Compound & System & Method & Remark & Bader charge of the attacked C [e] & Bader charge of the double bond's other C [e] \\
\hline
a-C:H with 36 at.% H (modeled as C$_{96}$H$_{54}$) & reaction C=C + NH3 → C(NH2)-CH of one molecule with one C=C bond, at one 1.34 Å bond picked as typical, with the attacked C bonded to 1 H and 2 C, and the double bond's other C to 3 C at angles of 117° and 126° to the bond, before the molecule comes & r2SCAN+rVV10 & the glass is a bond-switching model & 0.12 & -0.17 \\